Simulation summary

Within SevenNet-l3i5 (machine-learned potential), AgCuF6 in P312 is found to have a K0 of 52 GPa.

CdPbSe2 in P4/mmm was studied in SevenNet-0 (machine-learned potential), where its K0 equals 51 GPa.

Within DFT-PBEsol, HfW2N2 in Immm is found to have a K0 of 326 GPa.

NbRuO4 in Cmmm was studied in DFT-PBEsol, where its K0 equals 258 GPa.

Within hybrid DFT (HSE06), Sc3Pt2Ga in P4/mmm is found to have a K0 of 122 GPa.

LaV2Si2C in P4/mmm was studied in PET-OMAD-S (machine-learned potential), where its K0 equals 143 GPa.

Within DFT-PBEsol, Cs2InSb in Amm2 is found to have a K0 of 13 GPa.

Within MACE-MPA-0 (machine-learned potential), IrInS in Pmn21 (remark: doubtful: it relaxed to a cell whose proportions differ from the given one's by over 8%) is found to have a K0 of 105 GPa.

HfSH2 in R3m was studied in PET-OMAD-S (machine-learned potential), where its K0 equals 133 GPa.

CaMgLaAg in F-43m was studied in PET-MAD-S 1.6 (machine-learned potential), where its K0 equals 37 GPa.

Within DFT-PBEsol, Ag2Hg2P2Se5S3 in P1 is found to have a K0 of 35 GPa.

Within MACE-MPA-0 (machine-learned potential), HgZn3S2Te2 in P3m1 is found to have a K0 of 41 GPa.

CsCd4P2As in P4/mmm was studied in SG4, where its K0 equals 32 GPa.

SrNb2O6 in C2/m was studied in DFT-PBEsol, where its K0 equals 95 GPa.

La2RhAuC in P4/mmm was studied in DFT-PBEsol, where its K0 equals 104 GPa.

Within HSE06+D3(BJ), TaZrS3Te in P3m1 is found to have a K0 of 57 GPa.

Within PET-MAD-S 1.6 (machine-learned potential), InSc3N2As2 in P3m1 is found to have a K0 of 83 GPa.

PtNiGeSi in Pmn21 was studied in DFT-PBEsol, where its K0 equals 170 GPa.

Within PET-OMat-S (machine-learned potential), LaAg5 in F-43m is found to have a K0 of 74 GPa.

Within DFT-PBEsol, NaSrTeI in R3m is found to have a K0 of 19 GPa.

Within DFT (r2SCAN), ordered Mg0.5Cd0.5RhN in P4/mmm is found to have a K0 of 147 GPa.

Within PET-MAD-S 1.6 (machine-learned potential), K2Li4PSb in Pmm2 is found to have a K0 of 22 GPa.

Within PET-OMat-S (machine-learned potential), CsRb2InBr2Cl2 in P2/m is found to have a K0 of 13 GPa.

FePtF6 in R-3 was studied in DFT-PBEsol, where its K0 equals 29 GPa.

ZrInSb2 in Amm2 was studied in PET-OMat-S (machine-learned potential), where its K0 equals 68 GPa.

Within hybrid DFT (HSE06), RbSnInBr6 in P312 is found to have a K0 of 11 GPa.

Ti2CuSn in P4/mmm was studied in PET-OMat-S (machine-learned potential), where its K0 equals 111 GPa.

ordered Zr0.5Ti0.5AgSi2 in P4mm was studied in DFT-PBEsol, where its K0 equals 134 GPa.

CuAgS4O10 in P-1 was studied in r2SCAN+D3(BJ) (remark: doubtful: it relaxed to a cell whose proportions differ from the given one's by over 8%), where its K0 equals 17 GPa.

Within DFT-PBEsol, RbCsTl2BrCl3 in Pm is found to have a K0 of 18 GPa.

Within PET-OMat-S (machine-learned potential), ZrTi2NbGe2 in P4mm is found to have a K0 of 136 GPa.

Within DFT (LDA), CuAgHgSnSe4 in I-4 is found to have a K0 of 63 GPa.